Computed values

Within r2SCAN, 3C-SiC:V (F-43m, 1.56% of Si sites, [V] = 7.6×10²⁰ cm⁻³) (non-SOC calculation, ordered array of charge-neutral dopants, undoped r2SCAN cell parameters, dopant point group -42m) (remark: not checked against measurements; another form is close in energy, and other methods may prefer it; one dopant per cell can't show mixed charge states) is found to have a number of free carriers per dopant in the host's bands of 0.00.
Within r²SCAN on r²SCAN+rVV10 geometries, a free-standing (001) film of 6 cation layers cut from polar orthorhombic (Pca21) Hf0.5Zr0.5O2 (polar axis c, Hf and Zr in alternate planes, with 1 × (O replaced by N on the positive face and O replaced by F on the negative face) per 26 Å² cell) (remark: not checked against measurements; rough, as the bare film leaves this phase) is found to have an energy change from the bare film (per pair of charges put on the faces, taking up HF and NH3 and giving off H2O, negative if favorable) of 2.710 eV.
Within r²SCAN + Landauer transport, the C54 TiSi$_2$ (101) twin boundary with Co substituting for Ti (2.49 solutes/nm², a < b < c setting) (remark: this method missed its lab check on pure metals' clean boundaries; may not be converged) is found to have a specific resistance added to the clean boundary's of 1.57 fΩ m², a specific resistance of 2.55 fΩ m², a mean electron reflection probability of 62.2 % and a Landauer conductance per area of 0.2435 ×10¹⁵ S/m².
the reaction Co(iPr-amd)2* → Co(CH3CH(CH3)NC(CH3)NC(CH3)CH3)(iPr-amd)* + H* on Co/Si-terminated CoSi(100) precovered with 2.6 CH3 per nm² (1.56 nm² cell, iPr-amd: N,N'-diisopropylacetamidinate) was studied in r²SCAN+rVV10//rev-vdW-DF2 (remark: the same calculation in rev-vdW-DF2 missed its lab check on clean surfaces' barriers; the barrier may be far too high, as the path may not begin at the reactant's lowest pose; the energy of spin polarization is rev-vdW-DF2's; the slab's lower magnetic state isn't used; may be bound too weakly, as this method favours another spin; it binds differently on the clean surface), where its energy of the transition state less that on the clean surface, both relative to the gas equals 1.56 eV.
Within r²SCAN+rVV10, a vacuum-separated HfO$_2$ (001) slab containing 6 cation layers and constructed from the monoclinic structure (space group P21/c) (2×1 cell, bare, 2 Nd_Hf + 1 V_O per 53 Å² cell, dopants in the second cation layer) (remark: not checked against measurements) is found to have a solution energy (taking up hexagonal Nd2O3 and giving off monoclinic HfO2) of 0.597 eV per Nd and a change on doping in the vacuum-level step (face near the dopants minus far face) of -1.02 eV.
Sulfur replacing phosphorus adjacent to a vacant indium site in cubic InP (F$\bar{4}$3m, No. 216) (charge 0, spin 1, about Cs symmetry, nucleus: In with 4 P at 2.54 to 2.56 Å, 2.55 Å from the atom with the most spin, mean of 2 alike) was studied in HSE06 (remark: the ground state is unsure; the isotropic part lacks core polarization), where its principal ¹¹⁵In hyperfine value (smallest in size) equals -52.5 MHz, its principal ¹¹⁵In hyperfine value (middle in size) equals -54.2 MHz and its principal ¹¹⁵In hyperfine value (largest in size) equals -56.7 MHz.
The recoil ejection of HfBr from the surface of reconstructed bare m-HfO$_2$ (001), with O swapped for 2 Br at 0.9 nm⁻² (20.49 eV recoil along the outward surface normal applied to HfBr as a unit, bridging ligands included, 5 Hf-O and 2 Br-Hf surface bonds, Hf 1.92 Å beneath the topmost atom, 1.06 nm² supercell, T = 0 K, single MD trajectory, fragment taken as the kicked atoms with any ligands carried along, less any that detached) was studied in r²SCAN molecular dynamics, where its rise of the departing fragment (at 14.5 fs) equals 0.56 Å, its rise of the departing fragment (at 28.95 fs) equals 1.08 Å, its rise of the departing fragment (at 41.56 fs) equals 1.50 Å, its rise of the departing fragment (at 57.33 fs) equals 2.01 Å, its rise of the departing fragment (at 76.38 fs) equals 2.58 Å and its rise of the departing fragment (at 94.59 fs) equals 3.04 Å.
Within ωB97M-V//ωB97X-D3(BJ), the gas-phase dissociative electron attachment e⁻ + V(NtBu)I3 → V(NtBu)I2 + I⁻ (remark: not checked against measurements; far from the other functionals; the double hybrid and the other functionals disagree) is found to have a thermochemical threshold energy at 0 K of -1.10 eV.
an isolated W adatom on Ti(0001) under 1.5% biaxial compressive strain was studied in r²SCAN+rVV10 (remark: this method missed its lab check on metal adatoms; functionals disagree on its spin), where its adsorption energy from the free atom (negative if bound) equals -5.569 eV.
Within r²SCAN+rVV10, EtCOOH adsorbed on Si(111), with one H on each top Si atom (adsorbed without dissociation, 0.87/nm²) is found to have a deformation energy of the surface of 0.01 eV, a deformation energy of the adsorbate of 0.00 eV, an interaction energy of the deformed adsorbate and surface of -0.28 eV and a nonlocal dispersion term of the adsorption energy of -0.19 eV.
The etch step (*O)2SiF2 + HCl(g) → (*O)SiClF2 + *OH (HCl breaking the Si-O back bond; once the site has reacted with 1 HF) on α-cristobalite SiO$_2$(101) with 4.9 NH$_2$ per nm² (cell area 1.63 nm²) was studied in HSE06-D3(BJ)//r²SCAN+rVV10 (remark: the surface is metastable, as it has a lower form), where its calculated gap of the thin slab with its surface states (before the step) equals 6.10 eV, its highest occupied level of the slab (before the step, relative to vacuum) equals -6.87 eV, its lowest unoccupied level of the slab (before the step, relative to vacuum) equals -0.76 eV and its calculated gap of the thin slab with its surface states (with the products adsorbed) equals 6.20 eV.
An F atom (in C5HF6O2, which has no bond to the surface; bonded to C; one of 6 alike) of reacted hexafluoroacetylacetone (enol) (split into C5HF6O2 (with no bond to the surface) and H (on O)) on GaN(0001), with OH on three in four of the top Ga atoms and H2O on the rest (coverage 0.95 per nm²) was studied in r²SCAN on r²SCAN+rVV10 geometries (remark: the slab has an unscreened polarization field; the surface is metastable, as it has a lower form; other products may be lower), where its Bader charge of F (ground state) equals -0.66 e, its Bader charge of F (with the core hole, counting its charge) equals 0.07 e, its adsorbate's gain of Bader electrons with the core hole (which overstates the charge transfer) equals 0.06 and its range of the initial-state F 1s shifts over the like atoms (highest less lowest) equals 0.13 eV.
Within PBEsol, a single Mn adatom on the Rh(111) surface (remark: the same calculation in r2SCAN+rVV10 missed its lab check on metal adatoms) is found to have an adsorption energy from the free atom (negative if bound) of -3.982 eV.
Within r²SCAN+rVV10, the reaction Si-O + HCl → Si-Cl + H-O of one molecule with one Si-O bond in Al$_2$SiO$_5$ in non-crystalline form (at one 1.6 Å bond chosen for a low-energy saddle point, where the Si under attack has 4 O neighbours and the leaving O has 1 Si and 1 Al, its other bond lying at 115° to this one) (remark: a learned potential made the glass; other bonds change too; the molecule falls apart with no barrier; the attacked bond doesn't fully break) is found to have a zero-point correction to the reaction energy (from the free gas and the empty glass) of 0.15 eV.
Within HSE06, yttrium replacing tin in rutile SnO$_2$ (charge +1, spin 1, about C2v symmetry, nucleus: Sn with 6 O at 1.99 to 2.16 Å, 2.16 Å from the atom with the most spin, mean of 2 alike) is found to have a net spin on the atom (in its Voronoi cell) of -0.007 electrons, a net s spin on the atom (in its PAW sphere) of -0.003 electrons, a net p spin on the atom (in its PAW sphere) of -0.007 electrons, a net d spin on the atom (in its PAW sphere) of -0.003 electrons and a net f spin on the atom (in its PAW sphere) of 0.001 electrons.
Within LAK on r²SCAN geometries, an O atom (bonded to 4 In; 3.78 Å from the defect) (the higher in coupling of 2 such) at interstitial H (charge -1; as a hydroxyl; nearest metals In at 2.4 Å, In at 2.7 Å, In at 2.7 Å, In at 2.8 Å and Zn at 2.8 Å) in a-InZnO (In:Zn = 2:1) (remark: such values missed their lab check; a learned potential made the glass; the structure isn't a minimum in HSE06; it may ionize in a larger cell; metals trap two of the electrons, and in HSE06 such forms are almost never as stable as charge +1) is found to have a quadrupole coupling C_Q of ¹⁷O of 2.54 MHz.